DFT results

According to DFT-r2SCAN, Zn_Si near the interface of an a-SiO₂ layer on a-InGaZnO₄ (model #2) (d = 5.7 Å from interface 2 into a-SiO₂, local coordination 4 × O) (remark: one site in one model; involves a charge at which the stack's own anions bond to each other; not converged with the cell's size; the same calculation in HSE06 missed its lab check) has a Fermi level above the amorphous InGaZnO₄ VBM at which charge states 0 and -1 have equal formation energy of 0.64 eV.
At the DFT-r2SCAN level, near-interfacial V_O defect containing 2 added F atoms, a-Al₂O₃ on a-InGaZnO₄ (a-InGaZnO₄ side of interface 2, d = 0.7 Å) (remark: one site in one model; a metastable level in HSE06; involves a charge at which the stack's own anions bond to each other; the same calculation in HSE06 missed its lab check) shows a Fermi level above the amorphous InGaZnO₄ VBM at which charge states +2 and +1 have equal formation energy of 0.28 eV.
At the DFT-HSE06 level, Ga_Hf defect near the interface between amorphous HfO₂ and the amorphous InGaZnO₄ beneath it (d = 5.9 Å from interface 2 into a-HfO₂, local coordination 7 × O) (remark: one site in one model; a metastable level; involves a charge at which the stack's own anions bond to each other; this method missed its lab check) shows a Fermi level above the amorphous InGaZnO₄ VBM at which charge states +1 and 0 have equal formation energy of 2.05 eV, a depth of the (+1/0) defect level below the conduction band edge of amorphous InGaZnO₄ of 0.57 eV, a Fermi level above the amorphous HfO₂ VBM at which charge states +1 and 0 have equal formation energy of 1.68 eV and a depth of the (+1/0) defect level below the conduction band edge of amorphous HfO₂ of 3.88 eV.